Computed values

Calculations on rhombohedral ordered Sn₀.₂Si₀.₃Ge₀.₅ in R3m with PET-OMAD-S (machine-learned potential) yield a ΔE_f of 0.1 eV/atom.
Calculations on rhombohedral In₅PAs₂Sb₂ in R3m with LDA yield a lowest q = 0 optical phonon frequency ν_opt (minus sign if imaginary) of 27.18 cm-1.
Calculations on Na3LiS4 in P-3m1 (+2.4% biaxial strain in the (0001) plane, other dimensions held) with LDA yield a nearest-neighbor distance averaged over all atoms of 2.489 Å, a minimum distance from Na to its nearest neighbors of 2.760 Å and a maximum first-shell Na–neighbour separation r_max of 2.901 Å.
Calculations on B2 VRu (biaxially strained by -2% in the (001) plane) with r2SCAN yield an electronic density of states near the Fermi level (within about 0.2 eV) of 1.546 states/eV per atom, an average Fermi velocity of 3.112 10⁵ m/s, a total energy per atom referenced to zero strain of 9.888 meV atom⁻¹ and an average of the two in-plane principal stresses (tension taken as positive) of -4.762 GPa.